crystal; case; functional; remark; out-of-plane IR intensity per cell [km/mol]
β-Si3N4(0001) with 6.0 NH2 and 6.0 NH per nm²; band of the N-H stretch of hydrogen-bonded NH2 bonded to Hf and Si (one mode per cell) at the reacting site after the step N-HfCl2(NH2)* + NH3 → N-HfCl(NH2)2* + HCl (earlier: HfCl4 binds at N-H and loses Cl as HCl, then NH3 replaces the grafted group's Cl with NH2, releasing HCl), 1.5 nm² cell; r2SCAN+rVV10; "not checked against measurements; the product may have lower forms"; 13
α-cristobalite SiO2(101) with a single-silanol density of 4.9 nm⁻²; "band of the rock of CH3 bonded to C (the higher in wavenumber of 2 such; one mode per cell) at the reacting site after the step O-H* + Hf(MeCp)2Me(OMe) → O-Hf(MeCp)Me(OMe)* + MeCpH, simulation cell of 1.6 nm²"; rev-vdW-DF2; "not checked against measurements; the product may have lower forms"; 1.0